| Crystal | Space group | System | Functional | Remark | Result |
|---|---|---|---|---|---|
| layered hexagonal polymorph of ZnO with its layers kept planar | - | clamped to the wurtzite phase's (0001) plane at -1% biaxial strain | r²SCAN+rVV10 | - | mean Bader charge of Zn 1.31 e; mean Bader charge of O -1.31 e |
| scandium-doped wurtzite AlN (33.3% of cation sites) | - | (0001) film at 0% biaxial strain, one quasi-random Al32Sc16N48 cell | r2SCAN | not checked against measurements | longitudinal sound speed along c at open circuit 8.85 km/s |
| F adatom on Si-terminated NbSi2(10-12) | - | - | RPBE//rev-vdW-DF2 | the same calculation in rev-vdW-DF2 missed its lab check on binding energies | harmonic free energy of adsorption at 10 Pa (200 °C) -3.60 eV; harmonic free energy of adsorption at 10 Pa (300 °C) -3.39 eV; harmonic free energy of adsorption at 10 Pa (400 °C) -3.18 eV |
| amorphous In-Ga-Zn oxide (In:Ga:Zn = 3:1:1) | - | In atom (bonded to 6 O at 2.11 to 2.25 Å), defect-free, quenched sample 3 | LAK on r²SCAN geometries | such values missed their lab check, which had only other elements; a learned potential made the glass | quadrupole coupling C_Q of ¹¹⁵In -84 MHz |
| polar orthorhombic (Pca21) HfO2 with Cd on 3.12% of the cation sites and compensating vacancies on 1.56% of the O sites | - | stress-free, one quasi-random Hf31CdO63 cell, uniform polarization reversal with oxygen crossing the cation planes, through Pbcm | r2SCAN | the same calculation in r2SCAN+rVV10 missed its lab check; real films switch at far lower fields | intrinsic coercive field from the path's steepest slope (forward) 18.8 MV/cm; intrinsic coercive field from the path's steepest slope (backward) 18.8 MV/cm |
| gas-phase ion-pair formation e⁻ + As(OMe)2 → As(OMe)⁻ + OCH3⁺ (rearranged) + e⁻ | - | - | r²SCAN-D4//ωB97X-D3(BJ) | not checked against measurements | thermochemical threshold energy at 0 K 9.46 eV |
| native copper oxide modeled as Cu2O(100) with 5.6 bridging OH nm⁻² | - | reaction [C2H3O2]* + Ru(tmm)(CO)3 → [C2H3O2]Ru(tmm)(CO)2* + CO (Ru(tmm)(CO)3 = tricarbonyl(trimethylenemethane)ruthenium) at a full inhibitor layer of acetic acid (bound by AcOH + OH* → C2H3O2* + H2O; 5.6 per nm²), less one molecule per cell,, 1.43 nm² cell | r²SCAN+rVV10 | not checked against measurements; an unconfirmed saddle | transition-state energy (relative to the separated reactants) 1.34 eV; activation barrier (from the adsorbed state) 2.05 eV |
| gamma-InSe | R3m | interstitial Si, with the pure elements as reservoirs | HSE06 | a lower state may be missing; not checked against measurements | formation energy with Fermi level in mid gap 2.73 eV; most stable charge with Fermi level in mid gap 2 e; formation energy with Fermi level at valence band top (charge +2) 1.58 eV; formation energy with Fermi level at valence band top (charge 0) 3.06 eV |